Simulation summary

H-passivated Si(111) surface with one H per top-layer Si, ordered monolayer of the alkene C12H7F17 (Si-H* + R-CH=CH2 → Si-CH2CH2R*, R = 1H,1H,2H,2H-perfluorodecyl), areal density 3.13 nm⁻², 2-molecule supercell by rev-vdW-DF2 (remark: not checked against measurements) → ΔE_rxn per molecule (vs uncoated surface + gas, negative if favourable) -2.07 eV, monolayer formation energy per unit area from the uncoated surface and the gas (negative if favourable) -6.5 eV/nm²
gas-phase reaction [LaPh3]2 → 2 LaPh3 by a collision-limit estimate on ωB97M-V//PBE0-D3(BJ) (remark: not checked against measurements) → log10 of the upper limit to the high-pressure-limit rate constant (s⁻¹) at 200 °C -9.2, log10 of the upper limit to the high-pressure-limit rate constant (s⁻¹) at 300 °C -3.7, log10 of the upper limit to the high-pressure-limit rate constant (s⁻¹) at 400 °C 0.2
gas-phase dissociation SnMe3(NMe2)⁺ → SnMe3 + NMe2⁺ by ωB97M-V//ωB97X-D3(BJ) (remark: not checked against measurements; a ground state's spin is unsure; the ion is taken intact, though it has a lower isomer) → dissociation energy at 0 K 4.54 eV
InN (P63mc), I2 stacking fault on (0001), under 2% tensile biaxial strain in the plane by DFT-r2SCAN → normal displacement across the fault (positive for expansion) 0.064 Å, fault-induced potential step ΔV (electron potential energy), crossing towards the cation face -0.266 eV